HSE06 predicts that a carbon–nitrogen defect pair (CGe–NGe) in alpha-germanium (net spin 1 μB at charge -2 and 0 μB at charge -3) (remark: it has rearranged away from the named sites; one charge is never the lowest (negative U); depends on the cell's size; such values missed their lab check) has a luminescence band width at 0 K for capture of a hole by the defect with charge -3 of 0.05 eV.
a mean-field microkinetic model on r2SCAN+rVV10//rev-vdW-DF2 (worse than guessing on published processes) gives thermal ALD of CuAl2 on Al/Cu-terminated θ-CuAl2(101) from Cu(hfac)(cod), then Al(N(CH3)2)3, then H2 (doses: 10 Pa for 2 s then 100 Pa for 10 s then 100 Pa for 10 s, with 5 s purges, cod: 1,5-cyclooctadiene, hfac: hexafluoroacetylacetonate) (remark: this model missed its lab check; the precursor already loosens a ligand as it lands; the model has no sink for the precursor's carbon, so any that stays limits growth; saturation is unsure, as dense layers rebuild the surface; no growth of CuAl2, with solid Al2O3 favoured; that may be false, as this functional puts deposition too far uphill; the co-reactant alone keeps depositing its own metal; not yet steady) a net areal density of Al atoms added per cycle at 400 °C of 0.56 atoms/nm² and a net areal density of Cu atoms added per cycle at 400 °C of 0.11 atoms/nm².
DD-RSH-CAM gives interstitial palladium (Pd_i) in paraguanajuatite (dibismuth triselenide) a d_min(Pd–Se), q = +2 of 2.69 angstrom, a d_min(Pd–Se), q = +1 of 2.69 angstrom and a d_min(Pd–Se), q = 0 of 2.55 angstrom.
r2SCAN on HSE06 geometries predicts that a lithium–lithium defect pair (Li_Ga–Li_i) in wurtzite gallium mononitride (charge 0, spin 1/2, about Cs symmetry, nucleus: Ga with 4 N at 1.94 to 1.95 Å, 4.36 Å from the atom with the most spin, mean of 2 alike) (remark: the isotropic part lacks core polarization; in a test radical the isotropic part was over 25% off the all-electron value) has an A_iso(⁶⁹Ga) of -14.8 MHz and a b(⁶⁹Ga) (axial hf term, A∥ = a + 2b) of 1.12 MHz.